{"compound": "SnGa2Y5", "space_group": "Fmmm", "system": "neutral V_Ga, 32-site supercell, all Δμ = 0 relative to the elemental phases", "method": "DFT-PBEsol", "remark": "doubtful: it relaxed to a cell whose proportions differ from the given one's by over 8%", "formation energy [eV]": 2.48}
{"compound": "Al5P3As2", "space_group": "C2", "system": "neutral V_As, 30-site supercell, all Δμ = 0 relative to the elemental phases", "method": "WC", "remark": "doubtful: it includes the strain energy of another functional's geometry", "formation energy [eV]": 4.01}
{"compound": "Mg2SrN2", "space_group": "P4mm", "system": "neutral N_i, 30-site supercell, all Δμ = 0 relative to the elemental phases", "method": "DFT-PBEsol", "formation energy [eV]": 0.56}
{"compound": "TaZr2HfSe8", "space_group": "C2/m", "system": "neutral V_Se (site 2 of 4), 24-site supercell, all Δμ = 0 relative to the elemental phases", "method": "r2SCAN+D3(BJ)", "formation energy [eV]": 3.82}
{"compound": "ZrPd2Sb", "space_group": "P63/mmc", "system": "neutral Zr vacancy, 32-atom cell, from the pure elements", "method": "PET-OMat-S (machine-learned potential)", "formation energy [eV]": 2.59}
{"compound": "Rh3WMg2", "space_group": "P4/mmm", "system": "neutral V_Mg, 24-site supercell, all Δμ = 0 relative to the elemental phases", "method": "DFT-PBEsol", "formation energy [eV]": 2.80}
{"compound": "Cd4Mg2SeTe5", "space_group": "Pmm2", "system": "neutral V_Cd (site 3 of 4), 24-site supercell, all Δμ = 0 relative to the elemental phases", "method": "DFT-r2SCAN", "formation energy [eV]": 3.42}
{"compound": "Bi8Ni3Y4", "space_group": "P-4m2", "system": "neutral Ni_i, 30-site supercell, all Δμ = 0 relative to the elemental phases", "method": "optB86b-vdW", "remark": "doubtful: it includes the strain energy of another functional's geometry", "formation energy [eV]": -0.21}
{"compound": "IrTi2O5", "space_group": "C2/m", "system": "neutral V_Ti (site 1 of 2), 48-site supercell, all Δμ = 0 relative to the elemental phases", "method": "PET-OMat-S (machine-learned potential)", "formation energy [eV]": 3.01}
{"compound": "Y6As2PTe3", "space_group": "P-1", "system": "neutral P_i, 36-site supercell, all Δμ = 0 relative to the elemental phases", "method": "DFT-HSE06", "remark": "doubtful: it includes the strain energy of another functional's geometry", "formation energy [eV]": 1.45}
{"compound": "MoNbZr2S8", "space_group": "Imm2", "system": "neutral V_S (site 4 of 4), 24-site supercell, all Δμ = 0 relative to the elemental phases", "method": "rMS-RPBEl", "remark": "doubtful: it includes the strain energy of another functional's geometry", "formation energy [eV]": 2.40}
{"compound": "IrCo14Ni", "space_group": "P4/mmm", "system": "neutral Co vacancy (site 5 of 5), 32-atom cell, from the pure elements", "method": "GAM", "remark": "doubtful: it includes the strain energy of another functional's geometry", "formation energy [eV]": 2.38}